Simulation summary

α-In₂Se₃-type monolayer AlInS₃ (S-Al-S-In-S, bottom to top) (the polar form is the one with its fourfold metal below, uniform polarization reversal at fixed lattice, starting with the fourfold metal below and sixfold above, s is the path length over all atoms) was studied in r2SCAN+rVV10 (remark: not checked against measurements), where its electrostatic potential difference Δφ at reaction coordinate s = 4.45 Å, vacuum above minus below equals 1.78 V.